DFT results

low-density non-crystalline InGaZnO4 (mass density 4.75 g/cm³), Ga atom (bonded to 5 O at 1.83 to 2.25 Å), sample 7, generated by quenching, no defect introduced by DFT (r2SCAN) (remark: such values missed their lab check; a learned potential made the glass) -> quadrupole interaction constant C_Q of the ⁷¹Ga nucleus -18.5 MHz, quadrupolar asymmetry 0.15